Relaxed structures from a DFT study of La on Zr's site in HfZrO4 (P21)

They can include metastable forms and reference structures, such as a clean host or a free molecule. Learned potentials proposed many of the starting structures, and made any amorphous part.

A periodic cell (Hf16LaO64Zr15, charge +1), relaxed in r2SCAN with forces of up to 0.40 eV/Å left:
96
Lattice="-0.0046 0 10.5321 10.0993 0 5.2652 -0.0023 10.1551 5.266" pbc="T T T"
O 2.206 0.454 1.848
La 1.225 2.496 2.517
O 5.291 1.27 3.869
O 2.835 3.528 3.853
O 0.159 6.394 3.859
O 0.08 1.186 4.009
O 0.045 3.919 4.178
O 2.837 0.852 4.486
O 7.896 0.692 4.565
Hf 4.172 2.437 5.149
O 2.393 3.506 5.289
Hf 1.166 0.021 5.442
Hf 1.108 5.248 5.379
O 7.176 3.205 5.939
O 2.133 8.248 5.925
O 9.842 1.183 6.438
O 4.922 1.196 6.502
O 4.841 6.334 6.464
O 0.048 3.803 6.698
O 4.875 3.78 6.675
O 2.215 0.829 7.089
O 2.154 5.76 7.142
O 7.218 0.666 7.211
O 7.188 5.76 7.191
Zr 1.181 7.617 7.748
Zr 6.222 7.602 7.733
Zr 6.265 2.518 7.781
Zr 1.117 2.465 7.894
Zr 3.856 0.004 8.06
Zr 3.853 5.105 8.056
Zr 8.907 5.086 8.065
Zr 3.891 10.118 8.074
O 2.897 3.25 8.457
O 7.946 3.225 8.605
O 2.905 8.304 8.609
O 7.913 8.319 8.611
O 5.201 1.265 9.122
O 0.171 6.321 9.119
O 5.226 6.352 9.144
O 0.139 1.237 9.166
O 5.241 3.816 9.349
O 0.218 8.848 9.336
O 5.244 8.883 9.34
O 0.192 3.785 9.358
O 2.774 0.794 9.766
O 7.822 0.776 9.832
O 7.86 5.849 9.83
O 2.826 5.852 9.799
Hf 3.877 2.541 10.324
Hf 8.914 2.53 10.404
Hf 3.869 7.616 10.362
Hf 8.908 7.629 10.355
Hf 1.152 5.097 10.69
Hf 6.214 5.106 10.71
Hf 6.278 10.088 10.723
O 2.264 3.374 11.117
O 2.218 8.4 11.243
O 7.27 3.335 11.256
O 7.244 8.323 11.253
O 4.827 1.287 11.725
O 9.832 6.347 11.747
O 9.884 1.284 11.806
O 4.846 6.364 11.754
O 9.895 8.847 11.94
O 4.867 8.865 11.945
O 4.814 3.81 11.99
O 7.176 0.714 12.447
O 2.162 5.774 12.456
O 7.184 5.765 12.488
Zr 6.247 2.568 12.974
Zr 1.184 7.643 12.99
Zr 6.243 7.636 13.02
Zr 8.923 5.051 13.326
Zr 3.923 5.215 13.354
Zr 8.905 10.126 13.355
O 7.989 3.195 13.851
O 7.941 8.313 13.898
O 2.876 8.384 13.876
O 5.255 6.383 14.433
O 5.308 3.824 14.561
O 0.168 8.88 14.568
O 5.236 8.903 14.593
O 2.819 5.962 15.031
O 7.915 5.785 15.106
Hf 3.865 7.643 15.64
Hf 8.93 7.607 15.637
Hf 8.899 2.531 15.668
Hf 6.24 5.078 15.982
Hf 1.145 10.092 15.962
Hf 6.199 10.151 15.968
O 7.25 8.351 16.506
O 9.916 6.389 17.016
O 9.783 3.875 17.112
O 4.855 8.87 17.2
O 9.925 8.913 17.19
Zr 8.864 10.148 18.59

A periodic cell (Hf32LaO128Zr31, charge +1), relaxed in r2SCAN:
192
Lattice="10.1016 -10.1551 -0.0009 -10.1016 -10.1551 0.0009 -10.097 0 -10.5312" pbc="T T T"
Hf -13.978 -15.248 -10.372
Hf -8.928 -15.211 -10.372
Hf -19.031 -10.212 -10.38
Hf -13.99 -10.16 -10.352
Hf -3.874 -10.141 -10.369
Hf -8.921 -5.072 -10.352
Hf -8.93 -10.161 -10.338
Hf -13.983 -5.05 -10.345
O -7.808 -16.924 -9.911
O -7.905 -6.884 -9.871
O -2.886 -6.914 -9.861
O -7.935 -1.921 -9.885
O -12.943 -11.951 -9.824
O -2.844 -11.955 -9.838
O -7.891 -11.939 -9.825
O -12.976 -6.854 -9.831
O -0.254 -8.971 -9.376
O -5.263 -8.866 -9.363
O -10.271 -13.922 -9.316
O -5.248 -13.924 -9.308
O -15.359 -8.873 -9.313
O -10.299 -8.879 -9.32
O -10.302 -3.826 -9.328
O -5.245 -3.814 -9.34
O -10.39 -16.433 -9.242
O -5.272 -16.48 -9.056
O -0.192 -11.466 -9.131
O -15.328 -11.443 -9.132
O -10.273 -11.409 -9.117
O -5.229 -11.401 -9.135
O -10.285 -6.351 -9.111
O -5.242 -6.341 -9.137
O -7.905 -19.875 -8.665
O -13.007 -14.54 -8.614
O -7.926 -14.533 -8.593
O -2.898 -14.514 -8.599
O -2.925 -9.482 -8.599
O -12.99 -9.43 -8.615
O -7.941 -9.434 -8.622
O -7.945 -4.404 -8.603
Zr -13.962 -12.706 -8.065
Zr -8.896 -12.662 -8.058
Zr -3.848 -12.638 -8.075
Zr -13.941 -7.586 -8.08
Zr -8.908 -7.597 -8.062
Zr -3.872 -7.609 -8.074
Zr -8.909 -2.537 -8.068
La -8.865 -17.809 -8.011
Zr -11.302 -15.231 -7.746
Zr -6.169 -15.073 -7.696
Zr -16.309 -10.211 -7.724
Zr -1.205 -10.175 -7.731
Zr -11.275 -10.127 -7.737
Zr -6.228 -10.117 -7.741
Zr -11.273 -5.065 -7.73
Zr -6.224 -5.069 -7.731
O -12.276 -11.954 -7.182
O -2.142 -11.997 -7.179
O -7.189 -11.933 -7.198
O -12.235 -6.922 -7.193
O -7.196 -6.908 -7.198
O -2.159 -6.937 -7.206
O -7.183 -1.869 -7.18
O -9.942 -13.911 -6.678
O -14.907 -8.888 -6.655
O -9.907 -8.866 -6.672
O -4.884 -8.861 -6.673
O -9.913 -3.81 -6.669
O -4.872 -3.802 -6.665
O -7.271 -16.761 -6.64
O -4.83 -13.911 -6.643
O -4.788 -16.484 -6.485
O -9.899 -11.4 -6.473
O -4.84 -11.39 -6.475
O 0.222 -11.446 -6.464
O 0.08 -8.971 -6.535
O -9.894 -6.336 -6.466
O -4.841 -6.334 -6.459
O -14.951 -11.429 -6.447
O 0.04 -6.236 -6.351
O -2.178 -14.5 -5.952
O -7.285 -14.308 -6.014
O -12.265 -9.433 -5.953
O -7.249 -9.401 -5.965
O -2.26 -9.399 -5.967
O 2.837 -9.296 -6.047
O -7.246 -4.34 -5.956
O -2.228 -4.288 -5.984
Hf -11.284 -12.66 -5.456
Hf -5.925 -17.876 -5.384
Hf -1.155 -12.689 -5.43
Hf -6.219 -12.632 -5.423
Hf -11.253 -7.608 -5.433
Hf -6.221 -7.603 -5.435
Hf -1.197 -7.633 -5.411
Hf -6.219 -2.553 -5.417
O -7.706 -16.797 -5.213
Hf -8.996 -15.058 -5.156
Hf -3.836 -15.221 -5.075
Hf -13.895 -10.226 -5.076
Hf -8.924 -10.136 -5.096
Hf -3.893 -10.145 -5.093
Hf 1.169 -10.133 -5.093
Hf -8.925 -5.074 -5.099
Hf -3.871 -5.061 -5.092
O -2.856 -17.059 -4.566
O -2.839 -11.95 -4.558
O -7.91 -11.934 -4.56
O -7.901 -6.864 -4.569
O 2.233 -11.896 -4.548
O -2.802 -6.828 -4.527
O -2.839 -1.821 -4.541
O -5.242 -13.965 -4.075
O -0.184 -13.944 -4.059
O -10.284 -8.869 -4.065
O -5.247 -8.869 -4.061
O -5.237 -3.815 -4.053
O -0.245 -3.778 -4.062
O 4.946 -8.961 -4.032
O -0.208 -8.868 -3.99
O -5.212 -16.542 -3.859
O -0.185 -16.488 -3.872
O -10.281 -11.412 -3.866
O -5.234 -11.417 -3.855
O -0.161 -11.402 -3.862
O -5.213 -6.341 -3.86
O 4.889 -11.451 -3.842
O 0.059 -6.334 -3.81
O -7.935 -14.517 -3.399
O 2.229 -9.313 -3.437
O -2.85 -19.613 -3.339
O -2.886 -14.534 -3.335
O 2.168 -14.502 -3.35
O -7.94 -9.445 -3.344
O -2.905 -9.44 -3.337
O -2.887 -4.385 -3.322
Zr -3.808 -17.781 -2.754
Zr -8.918 -12.68 -2.795
Zr -3.87 -12.685 -2.797
Zr 1.184 -12.681 -2.794
Zr -8.912 -7.604 -2.797
Zr -3.873 -7.603 -2.788
Zr -3.858 -2.552 -2.766
Zr 1.111 -7.69 -2.635
Zr -6.234 -15.205 -2.491
Zr -1.159 -15.214 -2.459
Zr -1.229 -10.171 -2.458
Zr 3.872 -10.16 -2.474
Zr -11.263 -10.15 -2.453
Zr -6.24 -10.137 -2.46
Zr -6.239 -5.071 -2.467
Zr -1.175 -5.099 -2.469
O 2.875 -6.893 -2.05
O -7.171 -6.918 -1.965
O -2.134 -17.045 -1.916
O -7.208 -11.989 -1.933
O -2.159 -11.999 -1.922
O 2.878 -11.945 -1.914
O -2.127 -6.939 -1.931
O -2.156 -1.838 -1.912
O -4.864 -13.966 -1.411
O 0.182 -13.952 -1.4
O -9.919 -8.888 -1.403
O -4.861 -8.885 -1.401
O 0.141 -8.915 -1.351
O 5.211 -8.888 -1.416
O -4.87 -3.805 -1.378
O 0.185 -3.835 -1.414
O -4.872 -16.502 -1.218
O 0.235 -16.497 -1.235
O -9.91 -11.452 -1.212
O -4.857 -11.424 -1.2
O 0.19 -11.424 -1.192
O 5.241 -11.416 -1.197
O -4.839 -6.335 -1.179
O 0.169 -6.368 -1.137
O 2.797 -9.372 -0.757
O -2.196 -14.495 -0.691
O 2.839 -14.441 -0.724
O -7.263 -9.403 -0.71
O -2.222 -9.419 -0.69
O 7.871 -9.397 -0.727
O -2.204 -4.358 -0.701
O 2.856 -4.37 -0.732
Hf -1.159 -17.763 -0.164
Hf -6.223 -12.718 -0.182
Hf -1.172 -12.696 -0.155
Hf 3.871 -12.676 -0.176
Hf -6.21 -7.613 -0.191
Hf 3.874 -7.607 -0.191
Hf -1.173 -2.559 -0.167
Hf -1.207 -7.62 -0.126

A periodic cell (Hf16LaO64Zr15, charge +1), relaxed in HSE06 with forces of up to 0.19 eV/Å left:
96
Lattice="-0.0046 0 10.5321 10.0993 0 5.2652 -0.0023 10.1551 5.266" pbc="T T T"
O 2.231 0.477 1.838
La 1.223 2.497 2.519
O 0.158 6.385 3.846
O 5.282 1.267 3.855
O 2.825 3.535 3.877
O 0.072 1.176 4
O 0.032 3.912 4.173
O 2.836 0.85 4.464
O 7.902 0.695 4.553
Hf 4.17 2.43 5.147
O 2.392 3.507 5.254
Hf 1.168 0.017 5.445
Hf 1.108 5.25 5.378
O 2.127 8.25 5.939
O 7.172 3.203 5.955
O 9.852 1.179 6.446
O 4.936 1.189 6.505
O 4.852 6.329 6.468
O 0.05 3.801 6.715
O 4.876 3.772 6.687
O 2.237 0.86 7.077
O 2.172 5.779 7.139
O 7.235 0.681 7.211
O 7.209 5.78 7.189
Zr 1.179 7.611 7.749
Zr 6.223 7.596 7.736
Zr 6.265 2.51 7.782
Zr 1.114 2.462 7.895
Zr 3.855 5.1 8.054
Zr 8.904 5.076 8.065
Zr 3.886 10.11 8.072
O 2.874 3.276 8.452
O 7.922 3.244 8.606
O 2.883 8.323 8.613
O 7.893 8.339 8.615
O 5.194 1.262 9.105
O 0.17 6.313 9.104
O 5.224 6.348 9.131
O 0.14 1.235 9.152
O 5.227 3.813 9.344
O 0.206 8.841 9.332
O 5.231 8.879 9.339
O 0.184 3.78 9.352
O 2.777 0.797 9.748
O 7.822 0.773 9.821
O 2.832 5.849 9.787
O 7.867 5.846 9.817
Hf 3.876 2.535 10.32
Hf 8.904 2.521 10.403
Hf 3.863 7.61 10.361
Hf 8.904 7.622 10.355
Hf 1.158 5.089 10.692
Hf 6.219 5.097 10.713
Hf 6.285 10.08 10.723
O 2.266 3.373 11.132
O 7.258 3.328 11.267
O 7.239 8.319 11.265
O 2.214 8.402 11.257
O 4.84 1.287 11.729
O 9.893 1.283 11.813
O 9.845 6.346 11.751
O 4.857 6.358 11.763
O 4.822 3.81 12.008
O 9.899 8.843 11.958
O 4.873 8.859 11.963
O 7.199 0.732 12.446
O 2.187 5.795 12.456
O 7.207 5.784 12.485
Zr 6.249 2.562 12.977
Zr 1.183 7.638 12.992
Zr 6.242 7.632 13.021
Zr 8.927 5.044 13.325
Zr 3.928 5.215 13.348
Zr 3.851 10.154 13.325
Zr 8.903 10.12 13.354
O 7.973 3.216 13.852
O 7.92 8.332 13.902
O 2.849 8.414 13.878
O 5.251 6.377 14.413
O 5.302 3.819 14.559
O 0.154 8.875 14.567
O 5.22 8.9 14.592
O 2.821 5.971 15.014
O 7.924 5.78 15.096
Hf 3.859 7.639 15.64
Hf 8.925 7.599 15.639
Hf 8.898 2.526 15.67
Hf 6.247 5.07 15.985
Hf 1.15 10.089 15.963
Hf 6.203 10.146 15.971
O 7.241 8.345 16.518
O 9.932 6.39 17.021
O 9.786 3.873 17.125
O 4.858 8.864 17.218
O 9.928 8.911 17.207
Zr 8.867 10.144 18.592

A periodic cell (Hf16LaO64Zr15, charge +1), relaxed in DD-RSH-CAM:
96
Lattice="-0.0046 0 10.5321 10.0993 0 5.2652 -0.0023 10.1551 5.266" pbc="T T T"
O 2.262 0.501 1.808
La 1.223 2.477 2.53
O 5.259 1.262 3.831
O 0.147 6.368 3.836
O 2.82 3.55 3.866
O 0.054 1.155 3.992
O 0.023 3.896 4.185
O 2.815 0.867 4.444
O 7.881 0.717 4.54
Hf 4.157 2.415 5.141
O 2.418 3.532 5.245
Hf 1.165 0.011 5.445
Hf 1.108 5.241 5.372
O 7.192 3.225 5.975
O 2.144 8.264 5.957
O 9.865 1.167 6.433
O 4.951 1.177 6.483
O 4.866 6.318 6.456
O 0.066 3.803 6.738
O 4.883 3.756 6.7
O 2.256 0.887 7.057
O 2.188 5.794 7.123
O 7.254 0.702 7.197
O 7.229 5.799 7.177
Zr 6.228 7.583 7.742
Zr 6.266 2.497 7.781
Zr 1.184 7.597 7.756
Zr 1.115 2.451 7.904
Zr 3.852 5.089 8.047
Zr 8.898 5.058 8.065
Zr 3.881 10.099 8.066
O 2.854 3.298 8.465
O 7.9 3.265 8.621
O 2.864 8.345 8.627
O 7.869 8.361 8.637
O 0.122 1.223 9.139
O 5.171 1.258 9.08
O 0.156 6.299 9.091
O 5.208 6.344 9.115
O 0.178 3.765 9.368
O 5.212 3.808 9.356
O 0.194 8.823 9.352
O 5.216 8.873 9.357
O 2.751 0.824 9.723
O 7.797 0.793 9.803
O 2.813 5.868 9.767
O 7.853 5.86 9.806
Hf 3.871 2.524 10.319
Hf 8.893 2.503 10.403
Hf 3.855 7.602 10.364
Hf 8.899 7.61 10.362
Hf 1.163 5.081 10.69
Hf 6.222 5.085 10.71
Hf 6.289 10.068 10.72
O 2.29 3.394 11.159
O 7.279 3.343 11.284
O 7.261 8.339 11.289
O 2.233 8.425 11.276
O 4.862 1.282 11.707
O 9.857 6.342 11.739
O 9.903 1.281 11.805
O 4.868 6.35 11.751
O 4.851 3.81 12.024
O 9.918 8.836 11.982
O 4.89 8.85 11.985
O 7.22 0.751 12.433
O 2.209 5.825 12.437
O 7.225 5.805 12.471
Zr 6.254 2.555 12.983
Zr 1.189 7.627 12.999
Zr 6.248 7.621 13.027
Zr 8.925 5.034 13.321
Zr 3.928 5.208 13.336
Zr 3.844 10.146 13.315
Zr 8.898 10.104 13.348
O 7.958 3.237 13.869
O 2.825 8.442 13.896
O 7.901 8.351 13.92
O 5.235 6.37 14.393
O 5.295 3.808 14.575
O 0.136 8.861 14.587
O 5.203 8.895 14.611
O 2.804 5.989 14.992
O 7.909 5.794 15.084
Hf 3.853 7.626 15.643
Hf 8.92 7.585 15.645
Hf 8.895 2.516 15.674
Hf 6.252 5.055 15.983
Hf 1.158 10.078 15.959
Hf 6.206 10.134 15.97
O 7.26 8.363 16.539
O 9.949 6.387 17.008
O 9.798 3.869 17.139
O 4.872 8.854 17.237
O 9.946 8.908 17.231
Zr 8.862 10.133 18.592
